According to transition-state theory on r2SCAN+rVV10, bis(cyclopentadienyl)dimethylhafnium adsorbed on a full inhibitor layer of trimethoxy(propyl)silane (bound by Si(nPr)(OMe)3 + H* → SiC5H13O2* + CH4O; 2.8 per nm²) on amorphous SiO2 with 4.1 OH/nm² (simulation cell cross-section 1.45 nm²) (remark: not checked against measurements; one patch of a glass that a learned potential made; the slab has a lower form; with estimated vibrations) has a log10(k_des/s⁻¹) for molecular desorption at 150 °C of 12.1.